DFT results

Pd5Pt4Ge4 (space group I4/m) / r²SCAN / Pt–Ge nearest-neighbor distance: 2.49 angstrom / Pd–Ge nearest-neighbor distance: 2.54 angstrom